Simulation summary

r²SCAN+rVV10 gives the etch step (*N)2(*NH)Si(SH) + HF(g) + H2O(g) → (*N)2(*NH)SiF + H2O(g) + H2S(g) (HF replacing SH, with H2O as the proton's relay) on β-Si3N4(0001) with 6.0 NH2 and 6.0 NH per nm² (1.50 nm² cell) (remark: this method missed its lab check on barriers; a barrierless path may exist; a higher saddle may lie on the way) an energy barrier from the adsorbed reactants to the transition state of 1.98 eV.
HSE06-D3(BJ)//r²SCAN+rVV10 gives the reaction GaCH3(g) + H* → GaH(CH3)* (insertion in a surface bond) at a surface Ge atom on H-covered Ge(111) (1.25 nm² cell) (remark: not checked against measurements) an activation barrier from the adsorbed state of 0.67 eV, a transition state energy with respect to the isolated reactants of 0.19 eV, an activation energy of the reverse reaction of 1.73 eV and an overall energy barrier (largest rise from any state to a later one) of 0.67 eV.
ωB97M-V/SMD//B3LYP-D4 gives the aqueous cleavage of the Si-O bond of Si(OSiH3)F2-OSiH3 (a cluster model of SiO2) by H3PO4 (no further explicit waters, etchant at 1 mol/L, an alternative to the lowest path found, associative path) (remark: this method missed its lab check) a maximum Gibbs energy rise from the reactants or any minimum to a later transition state at 25 °C of 63.7 kJ/mol.
r²SCAN predicts that a Zn atom (bonded to 3 O and 1 H; to 4 O without the defect; 1.69 Å from the defect) at an O vacancy holding two H (charge +2; as one H on metal and a hydroxyl; the missing O was bonded to 4 Zn; nearest metals Zn at 1.8 Å, Zn at 1.9 Å, Zn at 2.1 Å, Zn at 2.4 Å and Zn at 3.4 Å) in amorphous GaZnO_x (Ga/Zn = 1/2) (remark: such values missed their lab check; a learned potential made the glass) has a C_Q(⁶⁷Zn) of 16.8 MHz and an asymmetry parameter of the nuclear quadrupole interaction of 0.44.
HSE06 gives substitutional Pt on the Si site with added H near the Si₄O₅N₂/Si(001) interface (3.4 Å into the Si from interface 1) (remark: one site in one model; one charge is only metastable; not checked against measurements) a -1/-2 trap level above the silicon valence band edge of 1.34 eV.
r²SCAN+rVV10 on rev-vdW-DF2 geometries predicts that an ordered monolayer of the sulfonic acid C18H38O3S (R-SO3H → RSO3* + ½ H2, R = octadecyl) on pristine (111) facet of Pt (5 molecules per nm², 1 per cell) (remark: this kind of calculation missed its lab check; such changes were mostly too negative; includes a rearrangement of the surface) has a work function shift ΔΦ on coating of -2.37 eV.
one-shot HSE06 on r²SCAN+rVV10 orbitals and geometries predicts that a free-standing (001) slab of monoclinic (P21/c) HfO₂ with 6 cation layers (2×1 cell, bare, doped with 2 In for Hf and 1 O vacancy per 53 Å² cell, dopants in the outermost cation layer) (remark: the same calculation in r2SCAN+rVV10 missed its lab check) has a segregation energy of In from the film's middle, negative if favorable of -1.004 eV per In.
ωB97M-V/SMD//B3LYP-D4 with no outer waters gives aqueous-phase [Cd(C₅H₇O₂)(OH)(H₂O)₂] (distorted trigonal bipyramidal, singlet, ligand bound by 2 carbonyl O; ligand, in any protonation state: acetylacetonate) an IAO charge on Cd of 1.56 e, an intrinsic atomic orbital charge on the acetylacetonate ligand of -0.83 e, an average net charge per water ligand from IAO population analysis of 0.05 e, a sum of IAO atomic charges over the OH ligand of -0.82 e and an IAO charge on the most positive H of 0.427 e.
r²SCAN predicts that a Zr–Si defect pair (Zr_Al–Si_Al) in α-Al₂O₃ [R3̄c] (charge -2) has an O Bader charge averaged over 3 atoms located 2.0 Å from the center of the defect of -1.52 e, an O Bader charge averaged over 3 atoms located 2.5 Å from the center of the defect of -1.69 e, an Al Bader charge averaged over 3 atoms located 3.3 Å from the center of the defect of 2.50 e, an O Bader charge averaged over 3 atoms located 3.3 Å from the center of the defect of -1.62 e, a Bader charge of one Al atom 3.7 Å from the defect center of 2.38 e and a Bader charge of one O atom 4.2 Å from the defect center of -1.69 e.
HSE06 on r²SCAN geometries gives 3C-SiC (F-43m) with O on 3.12% of the C sites (1.5×10²¹ cm⁻³) (periodic array of neutral dopants, at the undoped r2SCAN lattice, site symmetry 3m, no spin-orbit coupling) (remark: not checked against measurements; another form is close in energy, and other methods may prefer it) a number of free electrons donated by each dopant atom of 2.
HSE06 predicts that substitutional Ta on the Hf site adjacent to a S vacancy in freestanding single-layer 1T-HfS₂ (remark: such sites, shapes and spins missed their lab check) has a nearest-neighbor Ta–S distance in charge state -2 of 2.52 angstrom and a Bader charge of the Ta atom in charge state -2 of 1.34 e.
r²SCAN predicts that a Ta–Cl defect pair (Ta_Zr–Cl_O) in baddeleyite (ZrO₂) (charge -2, on the O site with 3 Zr at 2.05 to 2.16 Å) has a Bader charge of one O atom 3.4 Å from the defect center of -1.33 e, a partial charge q from Bader analysis of one Zr atom 3.6 Å away from the defect center, the lower in signed value of 2 types there of 2.20 e, a Bader charge on a single Zr atom at 3.6 Å from the defect centre, the higher of 2 distinct values there of 2.59 e, an O Bader charge averaged over 2 atoms located 3.7 Å from the center of the defect of -1.31 e, a Bader charge of one O atom 3.8 Å from the defect center of -1.37 e and a Bader charge of one Zr atom 4.0 Å from the defect center of 2.53 e.
r²SCAN+rVV10 on rev-vdW-DF2 geometries gives an ordered monolayer of the thiol C12H26S (R-SH → RS* + ½ H2, R = dodecyl) on bare β-Mo2N(001) (5.54 molecules per nm², 1 per cell) (remark: not checked against measurements; r2SCAN+rVV10's magnetism here may be an artefact) a work function of the unfunctionalized surface of 3.81 eV.
RPBE on r²SCAN geometries gives Au_Ru in a-Ru₅₀Zr₅₀ (mean over sites) (remark: not checked against measurements; a learned potential made the glass) a substitutional defect formation energy (bulk Au and bulk Ru reservoirs) of -0.34 eV.
harmonic transition-state theory on rev-vdW-DF2 gives the reaction Ir(EtCp)(cod)* + O* → Ir(EtCp)* + cyclo[CH(O)CH2CH2CHCHCH2CH2CH]* on Ir(211) precovered with 7.7 O per nm² (1.82 nm² cell, cod: 1,5-cyclooctadiene) (remark: this method missed its lab check on clean surfaces' barriers; the path may rise further; only an estimate, as no saddle converged; may be too fast, as any rise to the separated fragments isn't counted; further bonds break past the saddle) a log10 of the forward rate constant in site⁻¹ s⁻¹ at 200 °C and unit coverages of -17.3, a log10 of the forward rate constant in site⁻¹ s⁻¹ at 300 °C and unit coverages of -11.7 and a log10 of the forward rate constant in site⁻¹ s⁻¹ at 400 °C and unit coverages of -7.7.
r²SCAN+rVV10 gives the band of the Si-O stretch of O bonded to Hf and Si (mixed with the Hf-O stretch of O bonded to Hf and Si; one mode per cell) at the reacting site after the step O-H* + HfCp(NMe2)3 → O-Hf(C5H5)(NMe2)2* + HNMe2 on hydroxylated α-cristobalite SiO₂(101) (single silanols, 4.9 OH/nm²) (1.6 nm² cell) (remark: the product may have lower forms) a mean bond length ⟨r⟩ of the stretching bonds of 1.598 angstrom, an interatomic force constant along the bond axis, from the Cartesian Hessian of 27.9 eV/Å² and a contrib. of named motion to band of 74 %.
rev-vdW-DF2 gives an ordered monolayer of the thiol C12H10S (R-SH → RS* + H*, R = biphenyl-4-yl, H* on a surface anion) on pristine GaN(101̄0) (4.06 molecules per nm², 2 per cell) (remark: not checked against measurements) a reaction energy per molecule relative to the uncoated surface and gas-phase molecules (negative = favorable) of -3.34 eV and an area-normalized reaction energy with respect to the uncoated substrate and the vapor (negative values favorable) of -13.6 eV/nm².
DD-PBE0 on HSE06 geometries predicts that a W–Al defect pair (W_Hf–Al_Zr) in HfZrO₄ [Pc] (polar orthorhombic phase, Hf and Zr in alternate (001) planes, charge -2, spin 3/2, about C1 symmetry, nucleus: O with 1 Hf at 2.10 Å, 1 W at 2.10 Å and 1 Zr at 2.11 Å, 2.1 Å from the atom with the most spin) has a Fermi contact hyperfine coupling a_iso of ¹⁷O of 1.77 MHz, a ¹⁷O anisotropic HFCC A_aniso (A∥ = A_iso + 2A_aniso) of 1.37 MHz and a ∫(ρ↑ − ρ↓) dV over the atom's Voronoi cell of 0.089 electrons.
r²SCAN+rVV10 gives a lone Na adatom on Cl/Si(111) with every first-layer Si atom bearing one Cl (remark: may depend on the cell and k-mesh) a nearest-neighbour distance to Cl at the preferred adsorption site of 2.61 angstrom, a height h at the preferred adsorption site, above the top atom of the clean surface of 0.99 angstrom and a size of the adatom's Hirshfeld spin moment at its lowest-energy binding site of 0.00 μ_B.
ωB97M-V//ωB97X-D3(BJ) predicts that the gas-phase oxidative addition Cu(acac) + N2H4 → Cu(acac)(NH2)2 (acac: acetylacetonate) (remark: spin-contaminated) has a ratio of the Eckart tunneling-corrected to the uncorrected rate constant for the highest TS at 100 °C of 1.5, a ratio of the Eckart tunneling-corrected to the uncorrected rate constant for the highest TS at 200 °C of 1.3, a ratio of the Eckart tunneling-corrected to the uncorrected rate constant for the highest TS at 300 °C of 1.2 and a ratio of the Eckart tunneling-corrected to the uncorrected rate constant for the highest TS at 400 °C of 1.1.
r²SCAN with a full core hole predicts that an O atom (neighbours Ga at 1.87 Å (which has 4 O), Ga at 1.90 Å (4 O), Ga at 1.91 Å (4 O); 2.51 Å from the defect) at an O vacancy (charge 0; the missing O was bonded to 2 Ga and 1 Zn; nearest metals Ga at 1.6 Å, Zn at 1.8 Å, Ga at 2.3 Å, Ga at 2.5 Å and Zn at 3.4 Å) in amorphous GaZnO_x (Ga/Zn = 2/1) (1 eV broadening, energy scale calibrated to ZnO's measured peak) (remark: not checked against measurements; a learned potential made the glass) has an O K-edge XANES peak height (absolute cross section, peak 1 of 2) of 1.52 Mb and a peak absorption cross section at the oxygen K edge (2nd peak out of 2) of 0.99 Mb.
HSE06 gives Be on Ga's site next to S on As's site in zinc-blende GaAs [F-43m] (in its lowest form at each charge) a defect relaxation volume for q = 0 of -17.0 Å^3, a dE_f/dε for biaxial strain in the (001) plane, tension positive, q = 0 of 88 meV/% and a ∂E_form/∂ε for [110] uniaxial loading with free lateral relaxation, tensile strain positive, charge 0 of 43 meV/%.
r²SCAN predicts that an O atom (neighbours Ga at 1.83 Å (which has 4 O), Ga at 1.87 Å (5 O), Ga at 1.93 Å (5 O); 2.48 Å from the defect) at an O vacancy holding two H (charge 0; as two H on metals; the missing O was bonded to 3 Ga; nearest metals Ga at 1.9 Å, Ga at 2.1 Å, Ga at 2.6 Å, Ga at 3.0 Å and Ga at 3.4 Å) in amorphous GaZnO_x (Ga/Zn = 5/1) (remark: not checked against measurements; a learned potential made the glass; with the core hole its sign may differ) has an initial-state contribution to the O 1s binding energy shift from the average over O atoms in the defect-free film of -0.10 eV and an initial-state chemical shift of the O 1s XPS binding energy from the same atom's defect-free value of 0.35 eV.
a collision-limit estimate on ωB97M-V//PBE0-D3(BJ) predicts that the gas-phase reaction LaCp2(SH) → LaCp2 + SH (remark: not checked against measurements) has a log10 k_∞ (s⁻¹), upper bound, 200 °C of -27.0, a log10 k_∞ (s⁻¹), upper bound, 300 °C of -19.2 and a log10 k_∞ (s⁻¹), upper bound, 400 °C of -13.7.
HSE06 on r²SCAN geometries predicts that a Zn atom (bonded to 4 O; 3.43 Å from the defect) at interstitial H (charge -1; as a hydroxyl; nearest metals Zn at 2.3 Å, In at 2.5 Å, Zn at 2.6 Å, In at 2.8 Å and In at 2.8 Å) in amorphous In-Ga-Zn-O (In:Ga:Zn = 2:1:3) (remark: such values missed their lab check; a learned potential made the glass; it may ionize in a larger cell; metals trap two of the electrons, and in HSE06 such forms are almost never as stable as charge +1) has a C_Q(⁶⁷Zn) of 12.8 MHz.
DD-PBE0 on HSE06 geometries predicts that Al on Ge's site next to N on O's site in alpha-quartz GeO2 [P3121] (charge 0, spin 1, about C1 symmetry, nucleus: O with 2 Ge at 1.73 to 1.74 Å, 2.68 Å from the atom with the most spin) has a Fermi contact hyperfine coupling a_iso of ¹⁷O of -9.03 MHz, a ¹⁷O anisotropic HFCC A_aniso (A∥ = A_iso + 2A_aniso) of -2.17 MHz, a ¹⁷O C_Q of -7.56 MHz and a ∫(ρ↑ − ρ↓) dV over the atom's Voronoi cell of 0.025 electrons.
HISS gives low-density a-InGaZnO₄ (4.75 g/cm³) with interstitial O (at a site where it rests at charge 0 as a peroxide ion, with O bonded to Ga at 1.90 Å, In at 2.28 Å, and O bonded to Zn at 2.15 Å, In at 2.25 Å, In at 2.26 Å) (remark: a learned potential made the glass; not checked against measurements, and a related check on crystals missed; a single hole may be bound too weakly; one site in one model; includes a lasting rearrangement of the glass; a lower form of another sort isn't counted) an effective correlation energy U of -1.43 eV.
r²SCAN+rVV10 predicts that the reaction OH* + MeOH → OMe* + H2O (surface group's replacement) on bixbyite-phase Y₂O₃(111) with a hydroxyl coverage of 3.1 bridging OH per nm² (1.94 nm² cell) (remark: not checked against measurements; the product isn't quite the equation's) has a reaction energy after byproduct desorption, relative to the separated reactants of -0.02 eV, a ΔE_rxn from separated reactants to products still adsorbed on the surface of -1.10 eV and a volatile by-product desorption energy of 1.08 eV.
r²SCAN on r²SCAN+rVV10 geometries predicts that a surface Ta atom (bonded to 5 N, and to N of the adsorbate; 0.5 Å below the adsorbate-free surface's top heavy atom; one of 2 alike) beside intact adsorbed Ta(NMe2)5 on uncovered, distorted (100) face of TaN in its cubic phase (coverage 0.65 per nm²) (remark: the thin slab distorts; the surface is metastable, as it has a lower form; partly dissociated, with a bond stretched by over 18%) has a ground-state Bader charge of Ta of 1.75 e and a Q_Bader of Ta (final state, incl. core-hole charge) of 1.24 e.
ωB97M-V/SMD//B3LYP-D4 gives the third transition state in the aqueous cleavage of the Si-Ge bond of SiH(GeH3)(OH)-GeH3 (a cluster model of SiGe) by water (helped by NH3) (3 further explicit waters, etchant at 1 mol/L, associative path; at this point: H transfer) an IAO-derived charge of the silicon center of 1.23 e and an IAO charge q(Ge) of the leaving atom of -0.10 e.
rev-vdW-DF2 predicts that CH₂OH on C₂H₅/Ru(101̄5) at a precoverage of 5.9 C₂H₅/nm² (1.35 nm² cell) (remark: the layer rearranges into a higher form than its reference, and a lower one may exist; the layer has a lower arrangement that the search missed; the search may have missed a lower arrangement of the layer) has a shortest C–Ru bond length between adsorbate and surface of 2.11 angstrom, a shortest O–Ru bond length between adsorbate and surface of 2.38 angstrom, a C-H bond length of the adsorbed species of 1.10 angstrom, a C-O bond length of the adsorbed species of 1.45 angstrom and an O-H bond length of the adsorbed species of 1.01 angstrom.
rev-vdW-DF2 gives the band of the Mo-O stretch of O bonded to two Hf and Mo (mixed with the symmetric Hf-O stretch of O bonded to two Hf and Mo; one mode per cell) at the reacting site before the step O-MoF5* + H2O → O-MoF4(OH)* + HF (earlier: MoF6 binds at O-H and loses F as HF) on hydroxylated monoclinic HfO2(-111), with 2.3 terminal OH and 2.3 bridging OH per nm² (1.3 nm² cell) (remark: other bonds also changed, which the equation doesn't show) a mean bond length ⟨r⟩ of the stretching bonds of 1.930 angstrom.